PBEsol run on Al2 B4 N3 P3 in Cm finished: density = 3.083 g/cm³, mean distance to the nearest neighbour = 1.759 Å, lattice constant a = 11.45 Å, lattice constant b = 3.011 Å, lattice constant c = 7.541 Å, β of the conventional cell = 105.9 °
MACE-MPA-0 (machine-learned potential) run on ordered Ge0.5Si2.5N4 in Pm, +2.4% axial strain in the [001] direction finished: energy relative to the unstrained cell = 6.090 meV/atom, uniaxial stress, positive in tension = 7.572 GPa